compound & system & functional & remark & result \\
\hline
clean α-Al2O3(0001) & surface Al atom (bonded to 3 O, and to O of the adsorbate; 0.3 Å above the adsorbate-free surface's top heavy atom) beside intact adsorbed MeOH, adsorbed at a surface density of 0.73 × 10¹⁴ per cm² & PBEsol ΔSCF on r²SCAN+rVV10 geometries & its calibration, in a metal, may not carry over & EB(Al 2p3/2) (adsorbate-free surface E_vac = 0, calibrated to one experimental line) 78.53 eV \\
bare RuAl(110) & Al atom (bonded to H and N, and to 2 Ru of the surface) of intact adsorbed AlH3(NMe3), coverage 1.00 per nm² & PBEsol ΔSCF on r²SCAN+rVV10 geometries & its lab check passed, but had no case like this; partly dissociated, with a bond stretched by over 18%; its calibration, in a metal, may not carry over & Al 2p3/2 XPS peak position on a Fermi-referenced binding-energy scale calibrated with one measured line 72.71 eV \\